Relaxed structures from a DFT study of Ga on Mg's site next to N on O's site in MgO (Fm-3m)

They can include metastable forms and reference structures, such as a clean host or a free molecule. Learned potentials proposed many of the starting structures, and made any amorphous part.

A periodic cell (GaMg79NO79), relaxed in DD-r2SCAN (33.3% exact exchange):
160
Lattice="4.1658 8.3316 -8.3316 8.3316 8.3316 4.1658 8.3316 -8.3316 4.1658" pbc="T T T"
Mg 6.248 8.318 -6.261
O 8.333 4.165 -6.246
O 6.247 6.235 -6.231
Mg 4.165 6.252 -6.249
Mg 8.33 6.252 -6.248
O 8.357 8.336 -6.221
Mg 8.343 10.411 -6.236
O 8.33 2.083 -4.165
Mg 10.403 2.083 -4.166
Mg 4.167 4.168 -4.168
O 6.248 4.163 -4.162
Mg 8.329 4.168 -4.166
O 10.414 4.164 -4.164
Mg 12.487 4.166 -4.165
O 4.161 6.247 -4.16
Mg 6.248 6.249 -4.166
O 8.333 6.247 -4.16
Mg 10.413 6.249 -4.164
O 6.247 8.338 -4.167
Mg 8.333 8.33 -4.164
O 10.423 8.331 -4.158
Mg 12.498 8.334 -4.163
O 8.328 10.417 -4.164
Mg 10.417 10.415 -4.163
O 10.411 12.494 -4.166
O 12.479 14.567 -4.166
O 8.331 0.001 -2.082
Mg 10.413 -0.002 -2.08
O 12.47 0.005 -2.056
O 2.082 2.112 -2.064
Mg 4.177 2.08 -2.094
O 6.249 2.085 -2.08
Mg 8.331 2.083 -2.082
O 10.413 2.085 -2.085
Mg 12.485 2.08 -2.07
O 14.58 2.112 -2.101
O 4.165 4.165 -2.082
Mg 6.25 4.167 -2.084
O 8.331 4.165 -2.082
Mg 10.412 4.167 -2.081
O 12.497 4.165 -2.083
Mg 14.58 4.166 -2.073
O 6.246 6.249 -2.082
Mg 8.331 6.249 -2.082
O 10.416 6.249 -2.082
Mg 12.496 6.247 -2.08
O 14.581 6.238 -2.095
O 8.331 8.333 -2.082
Mg 10.415 8.331 -2.081
O 12.5 8.33 -2.083
Mg 14.581 8.333 -2.083
Mg 8.331 10.415 -2.082
O 10.414 10.414 -2.084
Mg 12.499 10.417 -2.084
O 14.58 10.415 -2.083
Mg 10.415 12.499 -2.085
O 12.494 12.496 -2.081
Mg 14.58 12.503 -2.086
Mg 6.247 -2.083 0.001
O 8.331 -2.083 0.003
Mg 10.413 -2.083 0
Mg 4.152 -0.013 0.001
O 6.246 0.006 0.002
Mg 8.33 0 0.002
O 10.407 -0.001 0.009
Mg 12.493 -0.001 0.001
N 2.082 0.079 0.001
Ga 2.082 1.979 0.001
O 4.147 2.112 0.001
Mg 6.259 2.083 0.001
O 8.332 2.083 0.001
Mg 10.412 2.084 0.004
O 12.499 2.085 0.002
Mg 14.579 2.083 0.012
Mg 4.175 4.166 0
O 6.248 4.164 -0.001
Mg 8.333 4.167 0.001
O 10.414 4.163 -0.003
Mg 12.495 4.168 0.003
O 14.581 4.164 0.001
Mg 16.664 4.167 0.002
Mg 6.249 6.249 -0.001
O 8.329 6.247 -0.005
Mg 10.414 6.249 0.001
O 12.501 6.247 -0.005
Mg 14.581 6.249 0.002
O 16.663 6.249 -0.002
Mg 18.746 6.249 0
Mg 8.328 8.33 -0.001
O 10.415 8.338 0.002
Mg 12.5 8.33 0
O 14.587 8.331 -0.008
Mg 16.664 8.331 -0.001
O 18.747 8.338 0
Mg 10.414 10.414 -0.01
O 12.494 10.417 -0.001
Mg 14.582 10.415 -0.003
O 10.413 12.496 0
Mg 6.245 -4.164 2.082
O 8.331 -4.166 2.084
Mg 10.414 -4.165 2.074
O 6.253 -2.085 2.088
Mg 8.329 -2.085 2.083
O 10.412 -2.094 2.096
Mg 12.497 -2.085 2.081
Mg 6.249 -0.001 2.087
O 8.331 -0.001 2.087
Mg 10.412 0.002 2.084
O 12.493 -0.001 2.084
Mg 14.578 0 2.082
O 6.249 2.085 2.081
Mg 8.333 2.085 2.085
O 10.414 2.084 2.084
Mg 12.495 2.085 2.085
O 14.579 2.083 2.085
O 4.165 4.165 2.083
Mg 6.251 4.168 2.085
O 8.329 4.165 2.081
Mg 10.414 4.172 2.087
O 12.499 4.165 2.082
Mg 14.579 4.168 2.086
O 16.663 4.165 2.083
O 6.243 6.247 2.079
O 10.415 6.235 2.066
O 14.585 6.247 2.082
Mg 16.663 6.249 2.083
O 18.74 6.247 2.085
Mg 8.332 6.252 2.083
Mg 12.497 6.252 2.084
O 8.305 8.336 2.057
Mg 10.414 8.318 2.096
O 12.523 8.336 2.057
Mg 14.581 8.33 2.081
O 8.349 -6.219 4.166
O 10.414 -4.272 4.166
O 8.343 -2.094 4.168
Mg 10.414 -2.072 4.166
O 12.484 -2.094 4.165
O 10.414 0 4.166
Mg 12.496 0.002 4.165
O 14.571 -0.001 4.159
O 8.332 2.084 4.166
Mg 10.414 2.089 4.166
O 12.496 2.084 4.166
Mg 14.577 2.084 4.164
O 16.665 2.085 4.165
Mg 8.335 4.172 4.166
O 10.414 4.17 4.166
Mg 12.493 4.172 4.166
O 14.583 4.163 4.167
Mg 16.661 4.167 4.165
O 12.514 6.235 4.167
Mg 10.414 6.296 4.166
Mg 8.344 8.318 4.166
Mg 12.499 -2.085 6.25
O 12.496 -0.001 6.246
Mg 14.579 -0.001 6.246
Mg 12.495 2.085 6.247
Mg 16.651 2.08 6.237
O 14.579 2.085 6.252

A periodic cell (GaMg79NO79, charge +2, net moment 2 μB), relaxed in r2SCAN:
160
Lattice="4.2038 8.4076 -8.4076 8.4076 8.4076 4.2038 8.4076 -8.4076 4.2038" pbc="T T T"
O 6.305 6.314 -6.37
Mg 4.188 6.298 -6.289
Mg 8.423 6.298 -6.29
Mg 8.409 10.523 -6.302
Mg 6.304 8.431 -6.176
O 8.399 2.105 -4.204
Mg 10.488 2.117 -4.205
O 2.107 4.205 -4.205
Mg 4.201 4.203 -4.2
O 6.303 4.213 -4.207
Mg 8.406 4.204 -4.2
O 10.507 4.204 -4.209
O 4.216 6.312 -4.211
Mg 6.304 6.296 -4.161
O 8.394 6.312 -4.214
Mg 10.511 6.305 -4.206
O 6.304 8.4 -4.182
Mg 8.414 8.411 -4.18
O 10.501 8.409 -4.216
O 8.402 10.506 -4.208
Mg 10.506 10.51 -4.206
O 10.512 12.621 -4.205
Mg 12.586 12.588 -4.204
Mg 6.329 0.003 -2.108
O 8.407 0 -2.101
Mg 10.485 0.003 -2.094
O 12.641 -0.005 -2.132
O 2.102 2.088 -2.095
Mg 4.206 2.115 -2.103
O 6.3 2.098 -2.096
Mg 8.407 2.106 -2.101
O 10.514 2.098 -2.106
Mg 12.608 2.115 -2.1
O 14.712 2.088 -2.108
O 4.203 4.204 -2.099
Mg 6.305 4.203 -2.095
O 8.407 4.206 -2.101
Mg 10.509 4.203 -2.108
O 12.611 4.204 -2.104
Mg 14.711 4.217 -2.098
O 16.812 4.204 -2.101
O 6.308 6.305 -2.091
Mg 8.407 6.304 -2.101
O 10.506 6.305 -2.112
Mg 12.612 6.307 -2.111
O 14.707 6.308 -2.098
Mg 16.805 6.307 -2.102
O 8.407 8.408 -2.101
Mg 10.51 8.41 -2.115
O 12.609 8.409 -2.109
Mg 14.71 8.405 -2.105
O 16.807 8.409 -2.099
Mg 8.407 10.514 -2.101
O 10.51 10.512 -2.109
Mg 12.609 10.508 -2.105
O 14.709 10.517 -2.11
Mg 16.811 10.508 -2.099
Mg 10.506 12.611 -2.102
O 12.618 12.619 -2.109
Mg 14.712 12.588 -2.077
Mg 6.347 -2.111 0.002
O 8.418 -2.102 -0.002
Mg 10.511 -2.102 0.003
N 2.101 -0.103 0
Mg 4.331 0.023 0.001
O 6.326 -0.007 0.001
Mg 8.421 0.002 0.002
O 10.521 0.001 -0.007
Mg 12.603 0.003 0.028
O 4.197 2.088 0.001
Mg 6.326 2.117 0.002
O 8.414 2.105 0.001
Mg 10.511 2.102 -0.002
O 12.613 2.098 -0.001
Mg 14.711 2.117 0.022
Mg 2.101 2.164 0
Mg 4.207 4.217 0.003
O 6.307 4.204 0.006
Mg 8.408 4.204 -0.002
O 10.511 4.213 0.004
Mg 12.612 4.203 -0.003
O 14.707 4.205 0.003
Mg 16.808 4.204 0.001
Mg 6.303 6.305 0.003
O 8.42 6.312 0.011
Mg 10.51 6.297 -0.042
O 12.598 6.312 0.009
Mg 14.71 6.305 -0.002
O 16.804 6.306 0.003
Mg 18.874 6.297 -0.001
Mg 8.4 8.411 -0.023
O 10.51 8.4 -0.02
Mg 12.619 8.41 -0.027
O 14.7 8.409 0.008
Mg 16.801 8.41 -0.001
O 18.896 8.4 0
Mg 20.89 8.431 0
Mg 10.51 10.525 -0.02
O 12.608 10.506 0.002
Mg 14.71 10.51 0.004
Mg 10.51 8.431 1.974
Mg 6.308 -4.204 2.104
O 8.409 -4.204 2.102
Mg 10.511 -4.191 2.099
O 6.297 -2.095 2.089
Mg 8.417 -2.101 2.103
O 10.515 -2.1 2.1
Mg 12.61 -2.101 2.112
O 4.172 -0.005 2.071
Mg 6.332 0.003 2.11
O 8.414 0.002 2.1
Mg 10.511 -0.003 2.106
O 12.613 0.002 2.11
Mg 14.711 0.002 2.116
O 6.303 2.098 2.1
Mg 8.411 2.1 2.1
O 10.512 2.109 2.111
Mg 12.613 2.1 2.106
O 14.712 2.105 2.11
Mg 6.302 4.203 2.101
O 8.415 4.211 2.11
Mg 10.51 4.18 2.078
O 12.603 4.211 2.111
Mg 14.715 4.204 2.104
O 16.815 4.206 2.102
O 6.313 6.312 2.116
Mg 8.391 6.298 2.087
Mg 12.626 6.298 2.087
O 14.702 6.312 2.115
Mg 16.815 6.304 2.102
O 18.927 6.312 2.09
O 8.438 8.403 2.134
O 12.58 8.403 2.133
O 10.509 6.314 2.167
O 8.413 -6.32 4.204
Mg 8.403 -4.191 4.202
O 10.509 -4.199 4.204
O 8.404 -2.1 4.199
Mg 10.509 -2.098 4.204
O 12.614 -2.1 4.21
Mg 8.411 -0.003 4.202
O 10.509 -0.002 4.204
Mg 12.607 -0.003 4.207
O 14.72 0.001 4.217
O 8.416 2.11 4.201
Mg 10.509 2.071 4.204
O 12.602 2.11 4.208
Mg 14.716 2.102 4.207
O 16.819 2.098 4.209
Mg 12.635 4.18 4.206
O 14.709 4.214 4.207
Mg 16.821 4.204 4.204
O 10.509 4.281 4.204
O 8.471 6.314 4.204
Ga 10.509 6.256 4.205
O 12.546 6.314 4.205
Mg 14.685 0.003 6.299
O 14.714 2.098 6.309
Mg 16.813 2.115 6.304
O 12.603 4.211 6.299

A periodic cell (GaMg79NO79, charge +1, net moment 1 μB), relaxed in r2SCAN:
160
Lattice="4.2038 8.4076 -8.4076 8.4076 8.4076 4.2038 8.4076 -8.4076 4.2038" pbc="T T T"
O 8.41 4.199 -6.302
Mg 4.198 6.285 -6.285
O 6.301 6.28 -6.281
Mg 8.416 6.297 -6.297
O 8.406 8.401 -6.304
Mg 6.322 8.365 -6.245
O 8.419 2.09 -4.202
Mg 10.498 2.12 -4.204
Mg 4.204 4.202 -4.201
O 6.307 4.195 -4.196
Mg 8.409 4.203 -4.2
O 10.516 4.201 -4.202
Mg 12.606 4.231 -4.205
O 4.202 6.311 -4.205
Mg 6.308 6.29 -4.188
O 8.409 6.303 -4.2
Mg 10.51 6.309 -4.202
O 12.611 6.309 -4.203
O 6.297 8.402 -4.2
Mg 8.414 8.405 -4.197
O 10.509 8.408 -4.204
O 8.4 10.507 -4.211
Mg 10.506 10.505 -4.207
O 10.513 12.613 -4.206
Mg 12.606 12.584 -4.202
O 12.601 14.754 -4.199
Mg 6.307 0.001 -2.102
O 8.417 0 -2.113
Mg 10.497 -0.001 -2.084
O 12.6 -0.005 -2.143
O 2.096 2.127 -2.126
Mg 4.212 2.11 -2.109
O 6.309 2.101 -2.101
Mg 8.408 2.104 -2.098
O 10.515 2.099 -2.104
Mg 12.61 2.111 -2.093
O 14.706 2.068 -2.137
O 4.204 4.208 -2.101
Mg 6.309 4.202 -2.098
O 8.412 4.203 -2.099
Mg 10.509 4.207 -2.098
O 12.614 4.197 -2.109
Mg 14.713 4.211 -2.105
O 6.308 6.305 -2.097
Mg 8.41 6.304 -2.102
O 10.51 6.306 -2.1
Mg 12.611 6.31 -2.101
O 14.713 6.306 -2.1
Mg 6.304 8.406 -2.1
O 8.406 8.408 -2.105
Mg 10.511 8.41 -2.107
O 12.61 8.408 -2.101
Mg 14.711 8.407 -2.102
O 16.825 8.407 -2.089
Mg 8.404 10.511 -2.107
O 10.506 10.511 -2.106
Mg 12.61 10.506 -2.102
O 14.715 10.506 -2.099
Mg 10.505 12.61 -2.104
O 12.609 12.612 -2.108
Mg 14.716 12.595 -2.086
Mg 6.308 -2.103 0.001
O 8.408 -2.1 -0.002
Mg 10.505 -2.101 0.001
Ga 0.017 0 0
N 2.007 0 0
Mg 4.222 0 0
O 6.307 0 -0.002
Mg 8.407 0 0.003
O 10.515 0.001 -0.003
Mg 12.605 -0.002 0.026
O 4.202 2.105 -0.006
Mg 6.31 2.103 0
O 8.411 2.102 0.001
Mg 10.508 2.104 0.004
O 12.614 2.094 -0.007
Mg 14.713 2.099 0.005
Mg 2.119 2.165 -0.042
Mg 4.211 4.212 -0.001
O 6.31 4.206 0.003
Mg 8.409 4.203 0.002
O 10.511 4.211 0.009
Mg 12.611 4.206 0.003
O 14.711 4.198 -0.009
Mg 16.812 4.2 -0.003
Mg 6.306 6.304 0
O 8.413 6.315 0.01
Mg 10.511 6.309 -0.005
O 12.606 6.307 0.004
Mg 14.709 6.305 0
O 16.822 6.315 -0.001
Mg 18.904 6.287 0.001
Mg 8.403 8.41 -0.025
O 10.501 8.413 -0.004
Mg 12.617 8.41 -0.008
O 14.712 8.407 0.001
Mg 16.793 8.407 0.001
O 19.01 8.408 0
Mg 10.51 10.525 -0.016
O 12.61 10.511 -0.003
Mg 14.713 10.508 0.003
Mg 10.526 8.45 2.042
Mg 6.304 -4.201 2.1
O 8.405 -4.204 2.107
Mg 10.51 -4.188 2.087
O 6.307 -2.103 2.103
Mg 8.406 -2.097 2.101
O 10.509 -2.099 2.101
Mg 12.611 -2.102 2.106
Mg 6.309 -0.002 2.104
O 8.409 0 2.101
Mg 10.507 0 2.106
O 12.612 0 2.106
Mg 4.204 2.096 2.096
O 6.305 2.101 2.1
Mg 8.408 2.098 2.102
O 10.511 2.102 2.103
Mg 12.611 2.102 2.105
O 14.711 2.101 2.1
Mg 6.304 4.2 2.1
O 8.412 4.211 2.112
Mg 10.511 4.197 2.106
O 12.607 4.207 2.104
Mg 14.711 4.204 2.101
O 16.813 4.204 2.097
O 6.31 6.31 2.108
Mg 8.407 6.297 2.095
O 10.503 6.34 2.138
Mg 12.612 6.311 2.108
O 14.712 6.307 2.101
Mg 16.813 6.304 2.103
O 18.919 6.31 2.097
O 8.396 8.413 2.143
O 12.609 8.414 2.099
O 8.397 -6.347 4.199
O 10.501 -4.198 4.2
Mg 10.509 -2.095 4.204
O 12.612 -2.1 4.208
Mg 8.407 0 4.204
O 10.512 0 4.208
Mg 12.61 0 4.204
O 14.719 0 4.208
O 8.407 2.098 4.204
Mg 10.511 2.095 4.206
O 12.613 2.1 4.206
Mg 14.711 2.104 4.2
O 16.812 2.098 4.203
O 10.503 4.198 4.21
Mg 12.619 4.195 4.207
O 14.714 4.203 4.204
Mg 16.812 4.209 4.198
O 18.915 4.211 4.196
Mg 10.527 6.243 4.247
O 12.609 6.302 4.21
O 12.606 -4.207 6.304
Mg 12.61 -2.103 6.305
Mg 14.702 0.001 6.288
Mg 12.612 2.102 6.306
O 14.717 2.099 6.309
Mg 16.809 2.123 6.285

A periodic cell (GaMg79NO79), relaxed in r2SCAN:
160
Lattice="4.2038 8.4076 -8.4076 8.4076 8.4076 4.2038 8.4076 -8.4076 4.2038" pbc="T T T"
O 8.408 4.203 -6.302
Mg 4.202 6.31 -6.305
O 6.304 6.293 -6.288
Mg 8.406 6.31 -6.304
Mg 6.304 8.395 -6.317
O 8.432 8.413 -6.278
Mg 8.418 10.506 -6.292
O 8.406 12.61 -6.305
O 8.405 2.102 -4.203
Mg 10.495 2.102 -4.203
Mg 4.204 4.206 -4.206
O 6.304 4.201 -4.2
Mg 8.404 4.206 -4.204
O 10.508 4.203 -4.202
Mg 12.601 4.203 -4.203
O 4.198 6.304 -4.198
Mg 6.304 6.306 -4.204
O 8.408 6.304 -4.198
Mg 10.507 6.306 -4.202
O 6.303 8.414 -4.204
Mg 8.409 8.406 -4.201
O 10.517 8.407 -4.196
Mg 12.611 8.41 -4.201
O 8.404 10.512 -4.201
Mg 10.512 10.51 -4.201
O 12.611 10.511 -4.203
O 10.505 12.609 -4.203
O 12.594 14.701 -4.203
O 8.406 0.001 -2.101
Mg 10.507 -0.001 -2.098
O 12.584 0.005 -2.075
O 2.101 2.131 -2.09
Mg 4.215 2.099 -2.113
O 6.306 2.104 -2.098
Mg 8.406 2.103 -2.101
O 10.507 2.104 -2.103
Mg 12.598 2.099 -2.089
O 14.712 2.131 -2.111
O 4.202 4.203 -2.1
Mg 6.306 4.205 -2.102
O 8.406 4.204 -2.101
Mg 10.506 4.205 -2.099
O 12.611 4.203 -2.101
Mg 14.712 4.203 -2.092
O 6.302 6.306 -2.101
Mg 8.406 6.306 -2.101
O 10.511 6.306 -2.101
Mg 12.61 6.304 -2.099
O 14.714 6.295 -2.113
Mg 16.816 6.304 -2.1
O 8.406 8.409 -2.101
Mg 10.51 8.407 -2.1
O 12.614 8.406 -2.101
Mg 14.714 8.41 -2.102
Mg 8.406 10.51 -2.101
O 10.509 10.51 -2.102
Mg 12.612 10.512 -2.103
O 14.712 10.511 -2.102
Mg 10.509 12.613 -2.103
O 12.608 12.611 -2.099
Mg 14.712 12.618 -2.105
Mg 6.304 -2.102 0.002
O 8.406 -2.102 0.003
Mg 10.507 -2.102 0
Mg 4.19 -0.012 0.001
O 6.303 0.006 0.002
Mg 8.405 -0.001 0.003
O 10.501 -0.001 0.01
Mg 12.607 -0.001 0.002
N 2.101 0.078 0.001
Ga 2.101 1.991 0.001
O 4.192 2.131 0.001
Mg 6.318 2.102 0.002
O 8.408 2.102 0.001
Mg 10.506 2.103 0.004
O 12.612 2.105 0.003
Mg 14.712 2.102 0.014
Mg 4.212 4.203 0.001
O 6.305 4.203 0
Mg 8.409 4.206 0.002
O 10.509 4.201 -0.002
Mg 12.609 4.206 0.004
O 14.713 4.203 0.002
Mg 16.816 4.205 0.003
Mg 6.305 6.306 0
O 8.405 6.304 -0.004
Mg 10.509 6.306 0.002
O 12.614 6.304 -0.004
Mg 14.713 6.306 0.002
O 16.814 6.306 -0.001
Mg 18.917 6.306 0.001
Mg 8.404 8.406 0
O 10.509 8.414 0.002
Mg 12.614 8.406 0
O 14.719 8.407 -0.008
Mg 16.815 8.407 -0.001
O 18.917 8.414 0
Mg 10.509 10.509 -0.012
O 12.608 10.512 -0.001
Mg 14.714 10.51 -0.002
Mg 6.302 -4.202 2.101
O 8.407 -4.205 2.104
Mg 10.508 -4.204 2.094
O 6.31 -2.104 2.107
Mg 8.404 -2.104 2.103
O 10.507 -2.113 2.116
Mg 12.611 -2.104 2.101
Mg 6.305 -0.001 2.106
O 8.407 -0.001 2.107
Mg 10.507 0.002 2.104
O 12.606 -0.001 2.104
Mg 14.71 -0.001 2.102
O 6.306 2.105 2.101
Mg 8.408 2.105 2.105
O 10.508 2.103 2.104
Mg 12.608 2.105 2.105
O 14.712 2.102 2.105
Mg 6.307 4.206 2.105
O 8.405 4.203 2.101
Mg 10.508 4.21 2.107
O 12.613 4.203 2.101
Mg 14.711 4.206 2.105
O 16.814 4.204 2.103
O 6.299 6.304 2.099
Mg 8.407 6.31 2.102
O 10.509 6.293 2.087
Mg 12.611 6.31 2.103
O 14.717 6.304 2.101
Mg 16.814 6.306 2.103
O 18.911 6.304 2.105
O 8.38 8.413 2.076
Mg 10.509 8.395 2.116
O 12.637 8.413 2.077
Mg 14.713 8.406 2.1
O 8.417 -6.277 4.205
O 10.508 -4.307 4.205
O 8.419 -2.113 4.206
Mg 10.508 -2.089 4.205
O 12.598 -2.113 4.203
O 10.508 0 4.205
Mg 12.609 0.002 4.203
O 14.703 -0.001 4.198
Mg 10.508 2.108 4.205
O 12.609 2.103 4.205
Mg 14.709 2.103 4.203
O 16.816 2.104 4.203
Mg 8.41 4.21 4.205
O 10.508 4.209 4.205
Mg 12.606 4.21 4.205
O 14.715 4.201 4.205
Mg 16.812 4.205 4.203
O 18.915 4.203 4.204
O 12.627 6.293 4.206
Mg 10.508 6.352 4.205
Mg 8.419 8.395 4.205
O 12.61 -0.001 6.303
Mg 14.711 -0.001 6.303
Mg 12.608 2.105 6.305
O 14.71 2.105 6.309
Mg 16.802 2.099 6.295
